| Crystal | Symmetry | Case | Method | Electron mass by G0W0, in the lightest direction [mₑ] | Electron mass by G0W0, in the heaviest direction [mₑ] | Assured density-of-states mass of the electrons by G0W0 [mₑ] | Complexity factor of the electrons by G0W0 | Assured complexity factor of the electrons by G0W0 |
|---|---|---|---|---|---|---|---|---|
| MgGa2Se2S2 | R-3m | start: r²SCAN, carriers: electrons | G0W0@r²SCAN | 0.15 | 0.33 | 0.19 | 1.1 | 1.1 |
| In4SnTe7 | Pc | start: r²SCAN, carriers: electrons | G0W0@r²SCAN | 0.23 | 1.10 | 0.36 | 1.4 | 1.3 |
| AgInSe3Zn | I-42d | start: r²SCAN, carriers: electrons | G0W0@r²SCAN | 0.11 | 0.12 | 0.11 | 0.9 | 0.9 |
| Cd5S4Se | P21 | start: r²SCAN, carriers: electrons | G0W0@r²SCAN | 0.15 | 0.16 | 0.15 | 1 | 1 |